EuSnI4 (europium tin iodide) (space group P21, #4)
functional: r²SCAN
remark: the magnetic order is undecided
magnetization M: 1.17 μ_B/atom

BCTb2 (space group C2/m, #12)
functional: r²SCAN
shear elastic modulus: 40 GPa
elastic modulus (E): 98 GPa

B12BeC2 (space group R-3m, #166), no spin
functional: r²SCAN
formation energy from the elements: -0.05 eV per atom

Ti3Sb (titanium antimonide) (space group I4/mcm, #140)
functional: r²SCAN
shear elastic modulus: 61 GPa
elastic modulus (E): 156 GPa

BaO9Te4 (space group C2/c, #15)
functional: HSE06
computed band gap: 4.30 eV

Pd4Au4Cd (space group I4/mmm), (211) surface
functional: r²SCAN
surface energy per unit area: 1.35 J/m^2

Ag3AsSe4 (space group Pmn21, #31)
functional: r²SCAN+rVV10
mass density: 6.03 g cm⁻³
energy above the convex hull of competing phases: 39 meV/atom
E_coh per atom: 3.01 eV per atom

BaMg2F6 (barium magnesium fluoride) (space group P4/mmm, #123)
functional: AFQMC on cohesion (against r²SCAN)
AFQMC correction to the cohesive energy: -0.05 eV per atom

Co2Sn3S3 (space group R-3)
functional: r²SCAN
formation energy from the elements: -0.40 eV per atom

CoAl3O6 (cobalt aluminum oxide) (space group R3, #146)
functional: HSE06
volume: 8.4 Å^3/atom

SrZn2O3 (strontium zinc oxide) (space group Cmc21, #36)
functional: r²SCAN
shear elastic modulus: 29 GPa
elastic modulus (E): 81 GPa

BaFe2O4 (barium iron oxide) (space group Cmc21, #36)
functional: HSE06
formation energy from the elements: -2.17 eV per atom